Simulation summary

Crystal	Functional	Result
Sr3Ti2O7(001)/HgI2(001) stack	r2SCAN+rVV10 with HSE06 band edges	VBO (Sr3Ti2O7 relative to HgI2) 0.252 eV; CBO (Sr3Ti2O7 relative to HgI2) 1.93 eV
La2Zr2O7(110)/As2Se3(010) stack	r2SCAN+rVV10 with HSE06 band edges	VBO (La2Zr2O7 relative to As2Se3) -1.12 eV; CBO (La2Zr2O7 relative to As2Se3) 2.46 eV
MgCl2(0001)/ZrS3(001) stack	r2SCAN+rVV10 with HSE06 band edges	VBO (MgCl2 relative to ZrS3) -2.32 eV; CBO (MgCl2 relative to ZrS3) 2.72 eV
F-43m BP(110) on P-4m2 AlInP2(112) [zincblende (110)]	r2SCAN+rVV10 with HSE06 band edges	VBO (BP relative to AlInP2) 0.423 eV; CBO (BP relative to AlInP2) 0.187 eV